Simulation summary

At the hybrid DFT (HSE06) level, Au1 Bi1 O2 in C2/m shows a hole effective mass (harmonic mean over directions) of 1.378 m_0, a Hill shear modulus of 19.11 GPa, a Hill Young's modulus E$_{H}$ of 50.16 GPa, a Poisson's ratio (Hill) of 0.313, a v$_{L}$ (polycrystal) of 2.670 km/s and a S-wave velocity of the polycrystalline material of 1.394 km/s. According to DFT (r2SCAN), AgHgPSe4 in Pc has a hole effective mass (harmonic mean over directions) of 0.739 m_0 and a max. Γ phonon freq. (computed cell) of 418.8 cm^-1.